DFT results

When Dy2NiReO6 in P21/c is calculated with r2SCAN+U (remark: without scattering by spins), the lattice thermal conductivity along the a axis at 300 K from the Boltzmann transport equation with r2SCAN+U is 3.79 W/m-K, the lattice thermal conductivity along the b axis at 300 K (BTE, r2SCAN+U) is 4.49 W/m-K, the lattice thermal conductivity along the c axis at 300 K (BTE, r2SCAN+U) is 3.70 W/m-K, the maximum directional κ_L at 300 K from the r2SCAN+U phonon Boltzmann transport equation is 4.49 W/m-K and the κ_l,avg (300 K, isotopically pure, BTE, r²SCAN+U) is 4.01 W/m-K.